Calculated properties

HSE gives a defect pair of a vacant nitrogen site and a substitutional lithium impurity at the gallium site in alpha-gallium(III) nitride (lowest formation energy configuration for each q) (remark: its two charges lie on unlike sites or axes; not checked against measurements) a (+/-) thermodynamic transition level above the valence band edge of 1.30 eV, a dε(+1/-1)/dP, referenced to the VBM of -33 meV/GPa and a rate of change with pressure of E$_{C}$ − E$_{T}$ for the (+1/-1) level of 71 meV/GPa.
DD-RSH-CAM predicts that a substitutional yttrium impurity at the zirconium site in zircon-type ZrSiO$_{4}$ (remark: a lower state may be missing; a charge may not be stable; the carriers may be the host's own; this method missed its lab check) has a (+/0) thermodynamic transition level above the valence band edge of 1.37 eV and a (+/0) thermodynamic transition level below the conduction band edge of 6.61 eV.
HSE predicts that a substitutional tellurium impurity at the oxygen site in beta-gallia (at the O site with 3 Ga neighbors (average distance 1.91 Å), spin moment 0 μB in the +4 charge state and 1 μB in the +3 charge state) (remark: the same atoms are lower as another defect; one charge is never the lowest (negative U)) has a (4+/3+) thermodynamic transition level above the valence band edge of 1.94 eV and a (4+/3+) thermodynamic transition level below the conduction band edge of 2.27 eV.
DD-RSH-CAM + a hydrogenic model with r2SCAN's band mass predicts that a substitutional indium impurity at the tin site in alpha-stannous oxide (remark: an unsure finite-size correction; the host's gap may be too wide; this method missed its lab check) has a (0/-) thermodynamic transition level above the valence band edge of 0.11 eV and a (0/-) thermodynamic transition level below the conduction band edge of 0.39 eV.
G₀W₀@r2SCAN + r2SCAN+rVV10 relaxation energies predicts that a substitutional fluorine impurity at the selenium site in 2H-molybdenum diselenide (remark: a charge may not be stable; a doubtful quasiparticle; not converged with the cell's size; not checked against measurements) has a (0/-) thermodynamic transition level above the valence band edge of 1.28 eV.
DD-RSH-CAM gives a substitutional nickel impurity at the aluminum site in wurtzite aluminum nitride (remark: less sure for a partly filled d or f shell; this method missed its lab check) a (+/0) thermodynamic transition level above the valence band edge of 0.47 eV, a (+/0) thermodynamic transition level below the conduction band edge of 5.92 eV, a (0/-) thermodynamic transition level above the valence band edge of 2.35 eV and a (0/-) thermodynamic transition level below the conduction band edge of 4.05 eV.
DD-r2SCAN gives a defect pair of a substitutional silicon impurity at the hafnium site and a substitutional magnesium impurity at the hafnium site in o-hafnium dioxide (Pca2$_{1}$) (lowest formation energy configuration for each q) (remark: its two charges lie on unlike sites or axes; not checked against measurements) a (2-/3-) thermodynamic transition level above the valence band edge of 5.60 eV, a dε(-2/-3)/dP, referenced to the VBM of 56 meV/GPa and a rate of change with pressure of E$_{C}$ − E$_{T}$ for the (-2/-3) level of -45 meV/GPa.
HISS gives a substitutional gold impurity at the gallium site in zinc-blende gallium(III) phosphide (F-43m) (net spin moment: 3 μB for charge +1, 2 μB for charge 0) (remark: the spin is unsure; this method missed its lab check) a (+/0) thermodynamic transition level above the valence band edge of 0.15 eV and a (+/0) thermodynamic transition level below the conduction band edge of 2.39 eV.
DD-RSH-CAM gives a substitutional magnesium impurity at the boron site in c-boron phosphide (remark: this method missed its lab check) a (+/0) thermodynamic transition level above the valence band edge of 0.20 eV, a (+/0) thermodynamic transition level below the conduction band edge of 1.75 eV, a (0/-) thermodynamic transition level above the valence band edge of 0.64 eV and a (0/-) thermodynamic transition level below the conduction band edge of 1.32 eV.
r2SCAN+rVV10 + spin-orbit coupling predicts that CO-for-Te substitution in a suspended 2H-MoTe$_{2}$ monolayer (remark: such values missed their lab check) has a (+/0) thermodynamic transition level above the valence band edge of -0.23 eV, a (+/0) thermodynamic transition level below the conduction band edge of 1.27 eV, a (+1/0) charge transition level relative to the vacuum level of -5.18 eV, a (0/-) thermodynamic transition level above the valence band edge of 0.79 eV, a (0/-) thermodynamic transition level below the conduction band edge of 0.25 eV and a (0/-1) charge transition level relative to the vacuum level of -4.16 eV.
r2SCAN with HSE06 band edges predicts that a substitutional copper impurity at the lead site in PZT 50/50 (R3m) (Wyckoff 3a site, 9-fold coordinated by O, mean neighbour distance 2.77 Å) (remark: a charge may not be stable; less sure for a partly filled d or f shell; the host's gap is unsure; this method missed its lab check) has a (0/-) thermodynamic transition level above the valence band edge of 2.16 eV and a (0/-) thermodynamic transition level below the conduction band edge of 1.72 eV.
In experiments on Si (Fd-3m), the defect level above the valence band is 0.62 eV (for Nb, donor, interstitial) and the defect level below the conduction band is 0.62 eV (single crystal, for Nb, donor, interstitial, DLTS). DD-r2SCAN gives interstitial niobium in c-silicon (net spin moment: 2 μB for charge +1, 1 μB for charge 0) a (+/0) thermodynamic transition level above the valence band edge of 0.56 eV and a (+/0) thermodynamic transition level below the conduction band edge of 0.59 eV.